DFT results

We ran r²SCAN on ZrMnSi (P-62m) and found that its shear modulus μ is 88 GPa and its Young's modulus of elasticity is 215 GPa.

We ran r2SCAN+rVV10 on the (131) surface plane of Pb2AcIClF5 (C2) and found that its surface energy σ is 0.54 J m-2.

We ran r²SCAN on ZrVB4 (Pbam) and found that its formation energy per atom is -0.84 eV atom⁻¹.

When PbLu15W7TcO48 (P1) is calculated with r2SCANh, the formation energy per atom is -3.12 eV atom⁻¹.

We ran r²SCAN on PdZrO4 (Cmmm) and found that its shear modulus μ is 86 GPa and its Young's modulus of elasticity is 229 GPa.

We ran r2SCAN+rVV10 on the (110) surface plane of SrSn2Bi (P4/mmm) and found that its work function φ is 3.78 eV.

When Au4Si5O12 (I-4) is calculated with HSE06, the calculated band gap is 4.05 eV.

We ran r2SCAN+rVV10 on the (010) surface plane of MgBe2S3 (Cmc2_1) and found that its surface energy σ is 0.72 J m-2.

When MgCdBe2S4 (P222_1) is calculated with r²SCAN, the magnetic moment per atom is 0.00 μB/atom.

We ran HSE06 on LaInAsN (P63mc) and found that its calculated band gap is 2.03 eV.

When the (3-1-21) surface plane of Tl3V5O14 (P31m) is calculated with r2SCAN+U+rVV10, the surface energy σ is 0.64 J m-2.

When Br at the Se position (Br_Se) in Cd4Se3S (P-43m) is calculated with derived from HSE06, and from a hydrogen-like model (on r2SCAN's band mass), and from the study of a defect (r2SCAN, against HSE06's band edges), the formation energy of the donor in its ionized state for EF at the bottom of the conduction band is 0.42 eV.

When LiMg16Zn15Te31F (Cm) is calculated with HSEsol, the density is 4.54 g/cc and the energy above the convex hull of competing phases is 40 meV per atom.

When BiMg4Se2I (I-4) is calculated with r²SCAN, the magnetic moment per atom is 0.00 μB/atom.

When Mg5Ta4O15 (P1) is calculated with GGA-PBEsol, the volume is 10.9 A^3/atom.

We ran r²SCAN on a neutral Bi vacancy in Bi2NiO4 (P42/mbc) (Bi-rich) and found that its defect formation energy is 3.97 eV.

When Zr3Si (P42/n) is calculated with r²SCAN, the bulk modulus is 117 GPa.

When Ba2NdAg2 (P4/mbm) is calculated with GGA-PBEsol, the formation energy per atom is -0.10 eV atom⁻¹.

When the neutral Ag vacancy (V_Ag) in Ba2AgPb2AsTe3 (P-6m2) is calculated with r2SCAN+rVV10, the vacancy-induced change in total magnetic moment is 0.00 μB.

When Cu2Ni4(TeO6)(TeO3)2 (P2_12_12) is calculated with r2SCAN+U, the volume is 12.7 A^3/atom.

We ran HSE06 on lanthanum copper oxyselenide (P4/nmm) and found that its formation energy per atom is -2.20 eV atom⁻¹.

We ran r²SCAN on double perovskite Ba2CaIrO6 and found that its elongation of the equilibrium morphology is 1, its flatness of the Wulff construction is 1, its mean surface energy of the equilibrium morphology is 1.15 J m-2, its E_form (5 nm NP) is -2.264 eV atom⁻¹ and its Wulff shape sphericity Ψ is 0.97.

We ran r²SCAN on the (001) surface plane of Y2Be2FeSi2O10 (P2_1/c) and found that its surface energy σ is 1.28 J m-2.

We ran r²SCAN on La2BeSiO2 (P63/mmc) and found that its magnetic moment per atom is 0.00 μB/atom.